{"compound": "C8H10N2O7S", "space_group": "#2", "method": "HSE06", "calculated minimum direct band gap [eV]": 4.17, "calculated band gap including spin-orbit coupling [eV]": 4.17}
{"compound": "FeNPTh", "space_group": "#129", "method": "HSE06", "calculated minimum direct band gap [eV]": 0.94}